Calculated properties

GeZnO2 [Pmma] by rev-vdW-DF2 -> ρ 4.544 g/cm^3, mean NN distance 2.029 angstrom, lattice parameter a 5.341 angstrom, lattice constant b 5.383 angstrom, unit-cell parameter c 4.322 angstrom, average Ge-site bond length (4 nearest neighbors) 2.093 angstrom